Computed values

r²SCAN on r²SCAN+rVV10 geometries gives intact adsorbed iPrOH on bare Al(111) (coverage 0.91 per nm²) a work function (WF) of the surface with the adsorbed species of 3.08 eV.

r²SCAN on r²SCAN+rVV10 geometries predicts that reacted F2 (split into 2 × F (on Ti)) on TiN(111), with a full layer of NH in the places of the next N (coverage 1.08 per nm²) (remark: an idealized termination; other products may be lower) has a work function (WF) of the surface with the adsorbed species of 4.08 eV.

r²SCAN on r²SCAN+rVV10 geometries gives the adsorbed product of the step ZnEt2 → ZnEt* + Et* on bare Cu(110) (coverage 0.93 per nm²) (remark: the product may have lower forms) a work function (WF) of the surface with the adsorbed species of 4.37 eV.

r²SCAN on r²SCAN+rVV10 geometries gives reacted Mo(CO)6 (split into C5MoO5 (on Ta) and CO (on Ta)) on bare θ-TaN(0001), ending in Ta (1.12 nm⁻² coverage) (remark: the surface is metastable, as it has a lower form; other products may be lower) a work function (WF) of the surface with the adsorbed species of 4.96 eV.

r²SCAN on r²SCAN+rVV10 geometries predicts that adsorbed atomic O on pristine Pt(111) (0.94 nm⁻² coverage) has a work function (WF) of the surface with the adsorbed species of 5.83 eV.